Simulation summary

We ran PET-OMat-S+D3(BJ) (machine-learned potential) on Zn3HgSe4 (space group Pm) and found that its wavenumber of the lowest-lying optical phonon at the Brillouin zone centre (negative if imaginary) is 19.19 1/cm. When 3R-AgInO2 is calculated with DFT (r2SCAN), the wavenumber of the lowest-lying optical phonon at the Brillouin zone centre (negative if imaginary) is 81.64 1/cm.